beta-Si₃N₄, interstitial oxygen, lowest-energy configuration for each charge state
functional: HSE06 hybrid DFT
remark: the supercell may bias an open shell's anisotropy; not checked against measurements
strain derivative of the defect formation energy, dE_f/dε, for biaxial tension in the (001) plane, q = +1, E_F at the VBM: -383 meV/%
dE_f/dε for uniaxial stress ∥ [100] (ε > 0 in tension, q = +1, E_F = E_VBM, min. over orientations): -165 meV/%
max ∂E_form/∂ε for [100] uniaxial stress, tension positive, maximum taken over orientations, charge state q = +1, ε_F = VBM: -47 meV/%

InGaZnO₄ (space group P2/m), vacancy on the gallium sublattice, cation-ordered cell, minimum-energy defect configuration for every charge state
functional: r2SCAN meta-GGA
remark: a doubtful state; the supercell may bias an open shell's anisotropy; not checked against measurements
strain derivative of the formation energy in charge state 0 under tensile biaxial strain in the (001) plane: -137 meV/%
formation energy change per unit tensile strain under [100] uniaxial stress, defect charge 0: -48 meV/%

HfZrO₄ (space group Pc), substitutional sulfur on the oxygen site, ordered phase of the alloy, minimum-energy defect configuration at each q
functional: r2SCAN meta-GGA
remark: the supercell may bias an open shell's anisotropy; not checked against measurements
strain derivative of the defect formation energy, dE_f/dε, for biaxial tension in the (001) plane, q = -1, E_F at the VBM: -223 meV/%
slope of defect formation energy vs. tensile strain, uniaxial stress along [100], charge -1, Fermi level at the valence band edge: -49 meV/%

o-HfO₂ (space group Pca2₁), carbon–silicon complex (C_O–Si_Hf), lowest-energy configuration for each charge state
functional: r2SCAN meta-GGA
remark: the supercell may bias an open shell's anisotropy; not checked against measurements
strain derivative of the defect formation energy, dE_f/dε, for biaxial tension in the (001) plane, q = +1, E_F at the VBM: -131 meV/%
slope of defect formation energy vs. tensile strain, uniaxial stress along [100], charge +1, Fermi level at the valence band edge: -29 meV/%

alpha-Al2O3 (space group R-3c), Pd on Al's site, in its lowest form at each charge
functional: DD-r2SCAN
remark: the supercell may bias an open shell's anisotropy; not checked against measurements
strain derivative of the defect formation energy, dE_f/dε, for biaxial tension in the (001) plane, q = -1, E_F at the VBM: -389 meV/%
slope of defect formation energy vs. tensile strain, uniaxial stress along [100], charge -1, Fermi level at the valence band edge: -137 meV/%

bixbyite In2O3 (space group Ia-3), Os on In's site, in its lowest form at each charge
functional: HSE06 hybrid DFT
remark: the supercell may bias an open shell's anisotropy; not checked against measurements
strain derivative of the defect formation energy, dE_f/dε, for biaxial tension in the (001) plane, q = +2, E_F at the VBM: 36 meV/%
dE_f/dε for uniaxial stress ∥ [110] (ε > 0 in tension, q = +2, E_F = E_VBM, min. over orientations): -5 meV/%
max ∂E_form/∂ε for [110] uniaxial stress, tension positive, maximum taken over orientations, charge state q = +2, ε_F = VBM: 29 meV/%

hexagonal La₂O₃ (space group P3̄m1), substitutional manganese on the lanthanum site, lowest-energy configuration for each charge state
functional: HSE06 hybrid DFT
remark: the supercell may bias an open shell's anisotropy; not checked against measurements
strain derivative of the formation energy in charge state 0 under tensile biaxial strain in the (001) plane: -12 meV/%
strain derivative of the defect formation energy for uniaxial stress along [100] (tensile strain positive), charge state 0, minimum over defect orientations: -42 meV/%
rate of change of the formation energy with uniaxial-stress tensile strain along [100], q = 0, highest value over orientations: 20 meV/%

MgO (space group Fm-3m), Cd on Mg's site, in its lowest form at each charge
functional: HSE06 hybrid DFT
remark: the supercell may bias an open shell's anisotropy; not checked against measurements
minimum dE_f/dε over defect orientations for biaxial tensile strain in the (001) plane, q = +1, E_F at the VBM: -141 meV/%
maximum dE_f/dε over defect orientations for biaxial tensile strain in the (001) plane, q = +1, E_F at the VBM: -77 meV/%
dE_f/dε for uniaxial stress ∥ [110] (ε > 0 in tension, q = +1, E_F = E_VBM, min. over orientations): -67 meV/%
max ∂E_form/∂ε for [110] uniaxial stress, tension positive, maximum taken over orientations, charge state q = +1, ε_F = VBM: -37 meV/%

alpha-quartz SiO₂, substitutional iron on the silicon site, lowest-energy configuration for each charge state
functional: DD-r2SCAN
remark: the supercell may bias an open shell's anisotropy; not checked against measurements
strain derivative of the defect formation energy, dE_f/dε, for biaxial tension in the (001) plane, q = -1, E_F at the VBM: -70 meV/%
dE_f/dε for uniaxial stress ∥ [100] (ε > 0 in tension, q = -1, E_F = E_VBM, min. over orientations): -44 meV/%
max ∂E_form/∂ε for [100] uniaxial stress, tension positive, maximum taken over orientations, charge state q = -1, ε_F = VBM: -2 meV/%

m-ZrO₂, substitutional technetium on the zirconium site, lowest-energy configuration for each charge state
functional: r2SCAN meta-GGA
remark: the supercell may bias an open shell's anisotropy; not checked against measurements
strain derivative of the defect formation energy, dE_f/dε, for biaxial tension in the (001) plane, q = +1, E_F at the VBM: 110 meV/%
slope of defect formation energy vs. tensile strain, uniaxial stress along [100], charge +1, Fermi level at the valence band edge: 59 meV/%

β-Ga2O3 (space group C2/m), W on Ga's site, in its lowest form at each charge
functional: HSE06 hybrid DFT
remark: the supercell may bias an open shell's anisotropy; not checked against measurements
strain derivative of the defect formation energy, dE_f/dε, for biaxial tension in the (001) plane, q = +2, E_F at the VBM: -78 meV/%
slope of defect formation energy vs. tensile strain, uniaxial stress along [100], charge +2, Fermi level at the valence band edge: 18 meV/%

cubic Y2O3 (space group Ia-3), N on O's site next to a vacancy of Y, in its lowest form at each charge
functional: r2SCAN meta-GGA
remark: the supercell may bias an open shell's anisotropy; not checked against measurements
minimum dE_f/dε over defect orientations for biaxial tensile strain in the (001) plane, q = +1, E_F at the VBM: -33 meV/%
maximum dE_f/dε over defect orientations for biaxial tensile strain in the (001) plane, q = +1, E_F at the VBM: 66 meV/%
dE_f/dε for uniaxial stress ∥ [110] (ε > 0 in tension, q = +1, E_F = E_VBM, min. over orientations): -21 meV/%
max ∂E_form/∂ε for [110] uniaxial stress, tension positive, maximum taken over orientations, charge state q = +1, ε_F = VBM: 74 meV/%